Computed values

Calculations on a neutral S monovacancy (4-fold site) in a sheet of TiS3 (titanium trisulfide) (32 atoms per supercell) with DFT-r2SCAN yield an E_vac − E_F of 4.94 eV.
Calculations on a (010)-oriented VPtNi surface in No. 44 (3.7 Å thick layer) with DFT-PBE yield a density of states within about 0.2 eV of the Fermi energy of 2.135 states/eV per atom.